First-principles data

## α-alumina, v_O–C_Al complex
DFT-r2SCAN results
remark: C_Al–v_O(-1) can rearrange into a lower defect; C_Al–v_O can rearrange into a lower defect
(+/−) defect level above the top of the valence band: 3.66 eV

## CdBe2Se3 in Fdd2, interstitial Be
r²SCAN with HSE06 band edges results
(2+/+) defect level above the top of the valence band: 2.39 eV
(2+/+) defect level below the bottom of the conduction band: 0.95 eV
(+/0) defect level above the top of the valence band: 2.45 eV
(+/0) defect level below the bottom of the conduction band: 0.89 eV
(0/−) defect level above the top of the valence band: 2.56 eV
(0/−) defect level below the bottom of the conduction band: 0.78 eV

## magnesium zinc selenide MgZnSe2 in Pmn21, Pr_Zn
DFT-HSE06 results
remark: 4f levels left out
(+/0) defect level above the top of the valence band: 2.94 eV
(+/0) defect level below the bottom of the conduction band: 0.04 eV

## magnesium zirconium nitride MgZrN2 in I41/amd, Zr_i
DFT-HSE06 results
remark: further charges may be stable
(4+/3+) defect level above the top of the valence band: 1.57 eV
(4+/3+) defect level below the bottom of the conduction band: 0.03 eV
(3+/2+) defect level above the top of the valence band: 1.58 eV
(3+/2+) defect level below the bottom of the conduction band: 0.01 eV
(2+/+) defect level above the top of the valence band: 1.60 eV
(2+/+) defect level below the bottom of the conduction band: 0.00 eV

## 2H-tungsten diselenide, Ta_W–O_Se complex
DFT-HSE06 results
(0/−) defect level above the top of the valence band: 0.15 eV
(0/−) defect level below the bottom of the conduction band: 1.30 eV

## antifluorite lithium oxide, Li_i
r²SCAN with HSE06 band edges results
(+/0) defect level above the top of the valence band: 6.51 eV
(+/0) defect level below the bottom of the conduction band: 0.14 eV

## cesium platinum carbide Cs2PtC2 in P-3m1, v_C
DD-RSH-CAM results
(2+/+) defect level above the top of the valence band: 0.27 eV
(2+/+) defect level below the bottom of the conduction band: 2.28 eV
(+/0) defect level above the top of the valence band: 1.14 eV
(+/0) defect level below the bottom of the conduction band: 1.41 eV
(0/−) defect level above the top of the valence band: 2.50 eV
(0/−) defect level below the bottom of the conduction band: 0.05 eV

## ZnBeTe2 in Pmn21, Al on Be's site
DFT-HSE06 results
(+/−) defect level above the top of the valence band: 1.93 eV
(+/−) defect level below the bottom of the conduction band: 0.64 eV

## sillimanite (Al2SiO5), Mg_Al, site 4a at 0 0 0
DFT-HSE06 results
remark: further charges may be stable
(0/−) defect level above the top of the valence band: 1.08 eV
(0/−) defect level below the bottom of the conduction band: 5.99 eV

## Rb2Li2SiO4 in P-1, v_Si
r²SCAN with HSE06 band edges results
remark: further charges may be stable
(−/2−) defect level above the top of the valence band: 3.05 eV
(−/2−) defect level below the bottom of the conduction band: 2.68 eV
(2−/3−) defect level above the top of the valence band: 4.53 eV
(2−/3−) defect level below the bottom of the conduction band: 1.20 eV
(3−/4−) defect level above the top of the valence band: 4.77 eV
(3−/4−) defect level below the bottom of the conduction band: 0.96 eV

## Ge (germanium), Bi_Ge–As_Ge complex
DFT-HSE06 results
(2+/0) defect level above the top of the valence band: 0.32 eV
(2+/0) defect level below the bottom of the conduction band: 0.43 eV

## Y3CuSiS7 in P63, Si vacancy
r²SCAN with HSE06 band edges results
remark: further charges may be stable
(2+/+) defect level above the top of the valence band: 0.90 eV
(2+/+) defect level below the bottom of the conduction band: 1.85 eV
(+/0) defect level above the top of the valence band: 1.01 eV
(+/0) defect level below the bottom of the conduction band: 1.74 eV
(0/2−) defect level above the top of the valence band: 1.33 eV
(0/2−) defect level below the bottom of the conduction band: 1.42 eV

## Ra2B5O9I in Pnn2, O on I's site, site 2a at 0 0 0.64
r²SCAN with HSE06 band edges results
(0/−) defect level above the top of the valence band: 1.40 eV
(0/−) defect level below the bottom of the conduction band: 3.95 eV

## GaSe in C2/m, Br on Se's site, site 4i at 0.04 0 0.33
DFT-HSE06 results
(+/−) defect level above the top of the valence band: 1.72 eV
(+/−) defect level below the bottom of the conduction band: 0.43 eV

## polar orthorhombic zirconia, Ca_Zr
DFT-HSE06 results
(0/2−) defect level above the top of the valence band: 1.12 eV
(0/2−) defect level below the bottom of the conduction band: 4.38 eV

## gold niobium telluride Au3NbTe4 in P-43m, v_Te
DFT-HSE06 results
(0/−) defect level above the top of the valence band: 1.01 eV
(0/−) defect level below the bottom of the conduction band: 0.56 eV
(−/2−) defect level above the top of the valence band: 1.40 eV
(−/2−) defect level below the bottom of the conduction band: 0.18 eV

## low quartz (silica), K_i–S_O complex
DFT-HSE06 results
remark: S_O–K_i(+2) is lower with its parts further apart; S_O–K_i(+1) is lower with its parts further apart
(2+/+) defect level above the top of the valence band: 0.54 eV
(2+/+) defect level below the bottom of the conduction band: 7.24 eV

## Cu2HfTe3 in C2/m, interstitial Hf
r²SCAN with HSE06 band edges results
remark: further charges may be stable
(3+/+) defect level above the top of the valence band: 0.39 eV
(3+/+) defect level below the bottom of the conduction band: 0.16 eV

## InSiTe3 in P-31m, O on Te's site
r²SCAN+rVV10 with HSE06 band edges results
(2+/0) defect level above the top of the valence band: 0.12 eV
(2+/0) defect level below the bottom of the conduction band: 0.84 eV

## Ca6Bi2AsP in P21/c, O_Bi
r²SCAN+rVV10 with HSE06 band edges results
(+/0) defect level above the top of the valence band: 1.04 eV
(+/0) defect level below the bottom of the conduction band: 0.32 eV

## orthorhombic tin selenide in Pnma, Se_Sn
DFT-HSE06 results
remark: further charges may be stable
(0/2−) defect level above the top of the valence band: 0.72 eV
(0/2−) defect level below the bottom of the conduction band: 0.33 eV

## KZn2(BO3)Cl2 in R32, Li_Zn
r²SCAN with HSE06 band edges results
remark: further charges may be stable
(0/−) defect level above the top of the valence band: 1.71 eV
(0/−) defect level below the bottom of the conduction band: 3.88 eV

## Cd2GeSiP4 in I-4, In_Cd, site 2a at 0 0 0
r²SCAN with HSE06 band edges results
(+/0) defect level above the top of the valence band: 2.05 eV
(+/0) defect level below the bottom of the conduction band: 0.03 eV

## scandium niobium oxide Sc11Nb3O24 in P1, H_i
r²SCAN with HSE06 band edges results
(+/−) defect level above the top of the valence band: 3.48 eV
(+/−) defect level below the bottom of the conduction band: 1.04 eV